Simulation summary

At the HSE06 level, tetragonal Tl₂In₂SiS₆ (space group I4/mcm, tetragonal) shows a computed direct gap Eg^dir of 2.73 eV and a computed band gap with SOC of 2.34 eV.
According to HSE06, NaSnP (space group R3m) has a computed direct gap Eg^dir of 1.97 eV.
According to HSE06, orthorhombic BaYCuSe₃ (space group Cmcm, orthorhombic) has a computed direct gap Eg^dir of 2.10 eV.
According to HSE06, hexagonal RbCdAs (space group P6₃/mmc, hexagonal) has a computed direct gap Eg^dir of 0.41 eV.